Simulation summary

| Crystal | Case | Theory | Remark | Result |
|---|---|---|---|---|
| amorphous Al18.18O63.64Zr18.18 | nitrogen interstitial defect, avg. over sites | r²SCAN | the same calculation in HSE06 failed its lab check; a learned potential made the glass | transition level above valence band (+1/0) 1.45 eV; transition level above valence band (0/-1) 1.67 eV; transition level above valence band (-1/-2) 2.53 eV; transition level above valence band (-2/-3) 2.01 eV; transition level above valence band (+1/-1) 1.56 eV; transition level above valence band (-1/-3) 2.27 eV |
| amorphous Al2O3-SiO2-HfO2 (molar ratio 44.9:44.9:10.1) | - | r²SCAN | a learned potential made the glass | static dielectric constant 7.487 |